Simulation summary

PbHfS<sub>3</sub> (space group Pm-3m) by HLE16 (remark: doubtful) → electron band mass 0.34 m0
SiGe<sub>5</sub>N<sub>8</sub> (space group Pm), +3.6% [001]/[010] shear strain by DFT (PBEsol) → electron band mass 0.28 m0